DFT results

1. InGaZnO<sub>4</sub> in the amorphous phase, O atom (bonded to 1 In, 1 Ga and 1 Zn; 2.93 Å from the defect) at interstitial H (charge -1; as H on metal; nearest metals In at 1.9 Å, In at 2.0 Å, Zn at 3.3 Å, Zn at 3.3 Å and Ga at 3.3 Å): DFT-r2SCAN (remark: not checked against measurements; a learned potential made the glass; usually not the lowest form at this charge; without the cell's charged background, about 0.2 eV higher per unit of positive charge; with the core hole its sign may differ) initial-state O 1s core-level shift (CLS) from the mean O binding energy in the defect-free film -0.11 eV, initial-state oxygen 1s core-electron binding energy minus that of the same atom without the defect -0.15 eV